Sr2Cu6Sn (space group C2/m) was studied in DFT-HSE06, where its density of states within about 0.2 eV of the Fermi level equals 0.308 states/eV per atom. Within HSE03, orthorhombic ScFeC₂ (space group Amm2) (in the ErFeC₂ lattice) is found to have a density of states within about 0.2 eV of the Fermi level of 0.274 states/eV per atom, a spin polarisation near the Fermi level of -29.29 % and a largest spin moment on one atom of 2.429 μB. Within HSE03, monoclinic Sr₂Ni₆Sn (space group C2/m) (+1% axial strain along [100] at fixed cross-section) is found to have a density of states within about 0.2 eV of the Fermi level of 0.357 states/eV per atom, an energy relative to the unstrained cell of 0.590 meV/atom and a uniaxial stress, positive in tension of 1.065 GPa. rhombohedral LaCuO₃ ((0001)-plane biaxial strain: -0.5%) was studied in DFT-r2SCAN, where its density of states within about 0.2 eV of the Fermi level equals 0.246 states/eV per atom, its energy relative to the unstrained cell equals 0.591 meV/atom and its mean in-plane stress, positive in tension equals -1.414 GPa. L12 Au₃Cu (+2% (111) biaxial strain, out-of-plane dimension fixed) was studied in DFT-r2SCAN (remark: doubtful), where its density of states within about 0.2 eV of the Fermi level equals 0.322 states/eV per atom, its mean Fermi velocity equals 9.173 10⁵ m/s and its energy relative to the unstrained cell equals 12.04 meV/atom. Within DFT-r2SCAN, tetragonal Ag₂InSbSe₄ (space group I4̄m2) ((001)-plane biaxial strain: -1%) is found to have a density of states within about 0.2 eV of the Fermi level of 0.223 states/eV per atom, an energy relative to the unstrained cell of 2.152 meV/atom and a mean in-plane stress, positive in tension of -1.499 GPa. tetragonal Ti₂MnIr₂CoAl₂ (space group P4̄m2) was studied in LDA (VWN), where its density of states within about 0.2 eV of the Fermi level equals 0.341 states/eV per atom and its largest spin moment on one atom equals 0.000 μB. Within vdW-DF3-opt1, orthorhombic CaPdCu (space group Imma) is found to have a density of states within about 0.2 eV of the Fermi level of 0.297 states/eV per atom. tetragonal Au₅Al (space group P4/mmm) was studied in LDA (VWN), where its density of states within about 0.2 eV of the Fermi level equals 0.282 states/eV per atom. Within DFT-r2SCAN, tetragonal Ca₂Ti₂As₂OCl₂ (space group I4/mmm) ((001)-plane biaxial strain: -0.75%) is found to have a density of states within about 0.2 eV of the Fermi level of 0.247 states/eV per atom, a spin polarisation near the Fermi level of 44.77 % and a largest spin moment on one atom of 0.557 μB. Within DFT-PBEsol, Zr4FeAl2O (space group P-3m1) (on the lattice of Ti4FeAl2O) is found to have a density of states within about 0.2 eV of the Fermi level of 0.691 states/eV per atom. Within OFR2, Cs4PtO4 (space group C2/m) (-3% biaxial strain in the (001) plane) is found to have a density of states within about 0.2 eV of the Fermi level of 1.232 states/eV per atom. trigonal Ti₂ZrSeTe₅ (space group P3m1) (in the Hf₂ZrSeTe₅ lattice) was studied in HSE06+D3(BJ), where its density of states within about 0.2 eV of the Fermi level equals 0.179 states/eV per atom. trigonal V₃CoNi₂Si₃ (space group P3m1) was studied in TPSS, where its density of states within about 0.2 eV of the Fermi level equals 0.801 states/eV per atom. Within DFT-PBEsol, tetragonal TaRu₂Al₅ (space group I4/mmm) is found to have a density of states within about 0.2 eV of the Fermi level of 0.627 states/eV per atom, a shear modulus (Hill average) of 86.82 GPa, a Young's modulus (Hill average) of 217.8 GPa, an elastic constant C11 of 271.6 GPa, an elastic constant C12 of 64.07 GPa and an elastic constant C13 of 113.0 GPa. monoclinic Ag₄CuNiSn₂ (space group Pm) was studied in LAK, where its density of states within about 0.2 eV of the Fermi level equals 0.331 states/eV per atom. orthorhombic Hg₃Ag (space group Pmm2) was studied in WC (remark: doubtful: it relaxed to a cell whose proportions differ from the given one's by over 8%), where its density of states within about 0.2 eV of the Fermi level equals 0.239 states/eV per atom and its mean Fermi velocity equals 12.40 10⁵ m/s. rhombohedral Ta₅CN₄ (space group R3̄m) was studied in LDA (VWN), where its density of states within about 0.2 eV of the Fermi level equals 0.360 states/eV per atom. rhombohedral SnRhF₆ (space group R3̄) was studied in DFT-PBEsol, where its density of states within about 0.2 eV of the Fermi level equals 0.315 states/eV per atom. orthorhombic Y₃Ge₇ (space group Cmmm) was studied in DFT-PBEsol, where its density of states within about 0.2 eV of the Fermi level equals 0.366 states/eV per atom. Within DFT-HSE06, cubic HfZrW₄ (space group F4̄3m) (in the HfZrCo₄ lattice) is found to have a density of states within about 0.2 eV of the Fermi level of 0.293 states/eV per atom. Within DFT-HSE06, tetragonal Zr₂AgNi₃In₂ (space group P4̄m2) is found to have a density of states within about 0.2 eV of the Fermi level of 0.466 states/eV per atom. tetragonal NbIrAgAl (space group P4₂/mmc) was studied in SCAN, where its density of states within about 0.2 eV of the Fermi level equals 0.461 states/eV per atom. monoclinic PtAuO₂ (space group P2/m) (uniaxially strained by -3% along [001]) was studied in TM, where its density of states within about 0.2 eV of the Fermi level equals 0.378 states/eV per atom. Within WC, B19 MoRh (space group Pmma) is found to have a density of states within about 0.2 eV of the Fermi level of 0.799 states/eV per atom and a mean Fermi velocity of 5.034 10⁵ m/s. Within SG4, tetragonal ditungsten boride (space group I4/mcm) (+1.8% [001]/[100] shear strain) is found to have a density of states within about 0.2 eV of the Fermi level of 0.574 states/eV per atom. Within DFT-r2SCAN, CrW2CN2 (space group I4/mmm) is found to have a density of states within about 0.2 eV of the Fermi level of 0.608 states/eV per atom. Within MS-B86bl, fcc Fe (space group Fm-3m) (-1.5% uniaxial strain along [110]) is found to have a density of states within about 0.2 eV of the Fermi level of 0.906 states/eV per atom, a mean Fermi velocity of 4.126 10⁵ m/s, a spin polarisation near the Fermi level of -52.44 %, a largest spin moment on one atom of 2.650 μB, an energy relative to the unstrained cell of -32.48 meV/atom and a uniaxial stress, positive in tension of 9.332 GPa. When unstrained Fe (fcc, Fm-3m) is measured, the ordered moment is 0.7 μB (for Fe, metastable fcc phase). orthorhombic Sc₄P₃S (space group Cmmm) ((100)-plane biaxial strain: -1.6%) was studied in DFT (LDA), where its density of states within about 0.2 eV of the Fermi level equals 0.207 states/eV per atom, its energy relative to the unstrained cell equals 6.632 meV/atom and its mean in-plane stress, positive in tension equals -3.965 GPa. Within DFT-r2SCAN, MnFe3Co (space group I4mm) is found to have a density of states within about 0.2 eV of the Fermi level of 0.673 states/eV per atom, a spin polarisation near the Fermi level of -61.10 % and a largest spin moment on one atom of 3.444 μB. Within rev-vdW-DF2, NbW2S5Se (space group P3m1) is found to have a density of states within about 0.2 eV of the Fermi level of 0.469 states/eV per atom. Within DFT-PBEsol, Co3Si (space group Cmcm) is found to have a density of states within about 0.2 eV of the Fermi level of 0.580 states/eV per atom, a spin polarisation near the Fermi level of -24.10 %, a largest spin moment on one atom of 1.656 μB and an energy relative to the P63/mmc structure of -66.00 meV/atom.